Computed values

| formula | symmetry | case | functional | theoretical energy separation between the highest filled and lowest empty states [eV] |
|---|---|---|---|---|
| AlGaPAs | Pmm2, no. 25 | neutral Ga-on-As antisite (GaAs), simulation box of 32 atoms | r²SCANh | 0.000 |